First-principles data

Task: estimate the HSE06 result for orthorhombic MgHg3S3Te (space group No. 31).
Answer: lowest q = 0 optical phonon frequency ν_opt (minus sign if imaginary) 23.52 cm-1

Q: What does GGA-PBEsol give for RbScS2 (space group R-3m) (on the lattice of RbYS2)?
A: The lowest q = 0 optical phonon frequency ν_opt (minus sign if imaginary) is 70.43 cm-1.

Task: estimate the HSE06 result for rhombohedral SrNiF6 (space group No. 166) (pressure: 8 GPa).
Answer: lowest q = 0 optical phonon frequency ν_opt (minus sign if imaginary) -74.36 cm-1

Q: What does GGA-PBEsol give for trigonal In5AlN3P3 (space group No. 156) ([0001]–[1-100] shear strain: +5.4%)?
A: The lowest q = 0 optical phonon frequency ν_opt (minus sign if imaginary) is 32.48 cm-1.